Simulation summary

* MoW2Te3Se3, two-dimensional crystal: PBEsol (remark: doubtful) VBM depth below vacuum 5.08 eV
* Y2O3 in Pccn, (010) surface, 12.1 Å film: PBE0@PBE EA 1.24 eV [observed: Y2O3 (Ia-3): electron affinity 1.84 eV]
* monoclinic ScLuSi2O7 in C2, phosphorus dopant on an oxygen site (site 3 of 4), 1 in 21: r2SCAN+rVV10 total magnetic moment per cell 1 μB, maximum local spin moment 0.316 μB
* MgCd2SeTe2 in P3m1, (11-20) surface, 6.7 Å film: HSE06@PBE VBM depth below vacuum 5.94 eV
* Ta in Im-3m, (110) surface, 9.3 Å film: MACE-MPA-0 (machine-learned potential) surface energy σ 2.19 J/m² [observed: Ta (bcc, Im-3m): mean surface energy 2.9 J/m² (best value, extrapolated to 0 K)]
* orthorhombic niobium oxide Nb2O5 in Pmmn, (010) surface, 19.3 Å film: PBE EA 4.51 eV [observed: Nb2O5 (phase not stated): electron affinity 4.33 eV]
* triclinic Ge2SnSiO8 in P1: PBEsol (remark: doubtful) hole conductivity effective mass (directional harmonic mean) 7.275 m_e
* 2H-SiC in P63mc, neutral C vacancy, 36-atom cell, Si-rich: PBEsol (remark: doubtful: it includes the strain energy of another functional's geometry) E_form 4.08 eV
* alpha-MoSi2 in I4/mmm, antimony dopant on a silicon site, 1 in 18: PBE substitution energy E_sub 2.36 eV
* tetragonal intermetallic Ti2FeCo in P4/mmm: r2SCAN (remark: doubtful) magnetic moment per atom 0.25 μB per atom
* monoclinic Al4P3As in Pm: PBEsol unit cell dimension a 9.570 angstrom, cell parameter along the b axis 3.909 angstrom, lattice parameter c 9.573 angstrom
* PtPdTe2Se2 in P3m1: PBEsol N(E) within ~0.4 eV of E_F 0.383 states/eV per atom
* trigonal AlGaAsSb in P3m1, (11-20) surface, 4.2 Å film: PBEsol VBM depth below vacuum 5.45 eV
* trigonal SrGeTeS6 in P312, (11-20) surface, 6.3 Å film: r2SCAN (remark: doubtful: it includes the strain energy of another functional's geometry) surface energy σ -0.24 J/m²
* trigonal intermetallic AgCuAl in P3m1, neutral silver antisite on the aluminum site, 27-atom cell: PBEsol (remark: doubtful) N(E) within ~0.4 eV of E_F 0.336 states/eV per atom
* rhombohedral magnesium zinc oxide MgZnO2 in R3m: r2SCAN formation energy per atom -2.23 eV/atom
* orthorhombic hafnium titanium carbide Hf2TiC3 in Cmmm, (010) surface, 20.3 Å film: PBE E_vac − E_F 4.30 eV
* tetragonal zirconium oxide ZrO2 in P42/nmc, (100) surface, 7.2 Å film: HSE06@PBE computed min. direct gap 5.437 eV [observed: ZrO2 (tetragonal, P42/nmc): smallest direct gap 5.87 eV (film, nanostructure, 5 nm layers in Al2O3 nanolaminate, Al2O3 absorption subtracted, optical transmission and reflection)]
* Sn4SeS7 in P3m1: PBE+D3(BJ) unit cell dimension a 7.379 angstrom, lattice parameter c 5.833 angstrom, D_calc 4.698 g/cm3, average nearest-neighbor distance 2.595 angstrom, mean interlayer spacing ⟨d⟩ 5.833 angstrom
* trigonal AlGaNAs in P3m1, (11-20) surface, 7.1 Å film: r2SCAN (remark: doubtful: it includes the strain energy of another functional's geometry) surface energy σ 0.19 J/m²
* monoclinic Ge2Si2N4SO in Cm: MACE-MPA-0 (machine-learned potential) bulk modulus 122 GPa
* Au5Sb in R32: PBEsol N(E) within ~0.4 eV of E_F 0.292 states/eV per atom
* tetragonal intermetallic MnCo3 in P4/mmm, (110) surface, 7.9 Å film: PBEsol magnetic moment per atom 2.05 μB per atom
* rhombohedral In2PAs in R3m: PBE average volume per atom 28.0 Å³ per atom
* orthorhombic intermetallic TaNb2Co8Ni in Pmm2, manganese dopant on a cobalt site (site 4 of 8), 6.25% Mn: PBE N(E) within ~0.4 eV of E_F 0.908 states/eV per atom, spin polarisation near the Fermi level -21.22 %, maximum local spin moment 1.856 μB
* monoclinic yttrium scandium aluminum nitride YSc3AlN5 in Cm, manganese dopant on a scandium site (site 3 of 3), 1 in 9: PBEsol+U computed highest occupied to lowest unoccupied eigenvalue gap 0.236 eV
* MoSi2-type CuHf2 in I4/mmm, manganese dopant on a hafnium site, 1 in 18: SCAN (remark: doubtful: it includes the strain energy of another functional's geometry) substitution energy E_sub 0.81 eV
* hexagonal MgB2, (11-20) surface, 6.1 Å film: SevenNet-0 (machine-learned potential) surface energy σ 2.18 J/m²
* rhombohedral MgSbSe3 in R-3, two-dimensional crystal, 1 layer: HSE06 computed band gap 1.90 eV
* In3PSb2 in P3m1, Sn substituting for In (next to 4 Sb), 1 in 12: r2SCAN substitution energy E_sub 0.88 eV
* PbSiSn2 in Cm: PBEsol D_calc 6.118 g/cm3, average nearest-neighbor distance 2.678 angstrom, unit cell dimension a 14.88 angstrom, cell parameter along the b axis 4.473 angstrom, lattice parameter c 7.824 angstrom, ∠(a, c) of the conventional cell 99.68 °
* hexagonal diamond Sn in P63/mmc, As substituting for Sn, 2.78% As: LDA N(E) within ~0.4 eV of E_F 0.164 states/eV per atom